Calculated properties

1. amorphous phase of In-Ga-Zn-O with 2:3:1 cation stoichiometry, In atom (neighbours O at 2.07, 2.12 and 2.16 Å; H at 1.97 Å; nearest metal Ga at 2.99 Å; 1.79 Å from the defect) at an O vacancy with one H 2.3 Å away (charge 0; as H on metal; the missing O was bonded to 2 In and 1 Ga; the metals nearest to the vacant site are Ga at 1.7 Å, In at 1.8 Å, In at 2.5 Å, Ga at 2.9 Å and Zn at 3.1 Å): r²SCAN (remark: not checked against measurements; a learned potential made the glass; this method's Ga and In couplings were 30 to 70% too small in two measured radicals; the isotropic part lacks core polarization; this form is never the stable one in HSE06) isotropic ¹¹⁵In hyperfine coupling 1297 MHz, principal ¹¹⁵In hyperfine value (smallest in size) 1244 MHz, principal ¹¹⁵In hyperfine value (middle in size) 1254 MHz, principal ¹¹⁵In hyperfine value (largest in size) 1394 MHz
2. a-InGaZnO₄, In atom (neighbours O at 2.05, 2.12, 2.14, 2.28 and 2.36 Å; H at 1.99 Å; nearest metal Zn at 2.94 Å; 1.99 Å from the defect) at an O vacancy holding one H (charge 0; as H on metal; the missing O was bonded to 3 In and 1 Zn; nearest metals Zn at 1.8 Å, In at 2.2 Å, In at 2.4 Å, In at 2.4 Å and Ga at 3.7 Å): HSE06 on r2SCAN geometries (remark: not checked against measurements; a learned potential made the glass; it may ionize in a larger cell; this method's Ga and In couplings were 30 to 70% too small in two measured radicals; the isotropic part lacks core polarization; this form is never the stable one in HSE06) isotropic ¹¹⁵In hyperfine coupling 564 MHz, principal ¹¹⁵In hyperfine value (smallest in size) 542 MHz, principal ¹¹⁵In hyperfine value (middle in size) 543 MHz, principal ¹¹⁵In hyperfine value (largest in size) 608 MHz
3. amorphous In-Ga-Zn oxide (In:Ga:Zn = 10:1:1), In atom (neighbours O at 2.05, 2.10, 2.12 and 2.16 Å; nearest metal In at 3.13 Å; 2.19 Å from the defect) at an O vacancy (charge +1; the missing O was bonded to 3 In; nearest metals In at 2.2 Å, In at 2.3 Å, In at 2.8 Å, Zn at 3.6 Å and In at 3.7 Å): LAK on r2SCAN geometries (remark: not checked against measurements; a learned potential made the glass; it may ionize in a larger cell; the isotropic part lacks core polarization; this form is never the stable one in HSE06) isotropic ¹¹⁵In hyperfine coupling 952 MHz, principal ¹¹⁵In hyperfine value (smallest in size) 917 MHz, principal ¹¹⁵In hyperfine value (middle in size) 920 MHz, principal ¹¹⁵In hyperfine value (largest in size) 1018 MHz
4. amorphous phase of In-Ga-Zn-O with 2:1:1 cation stoichiometry, In atom (neighbours O at 2.08, 2.10, 2.12 and 2.38 Å; nearest metal Ga at 3.13 Å; 1.92 Å from the defect) with the most spin in its sphere at an O vacancy with one H 2.3 Å away (charge 0; as H on metal; the missing O was bonded to 4 In; the metals nearest to the vacant site are In at 1.9 Å, In at 2.3 Å, In at 2.6 Å, In at 2.8 Å and In at 3.5 Å): HSE06 on r2SCAN geometries (remark: not checked against measurements; a learned potential made the glass; this method's Ga and In couplings were 30 to 70% too small in two measured radicals; the isotropic part lacks core polarization; this form is never the stable one in HSE06) isotropic ¹¹⁵In hyperfine coupling 3417 MHz, principal ¹¹⁵In hyperfine value (smallest in size) 3324 MHz, principal ¹¹⁵In hyperfine value (middle in size) 3327 MHz, principal ¹¹⁵In hyperfine value (largest in size) 3599 MHz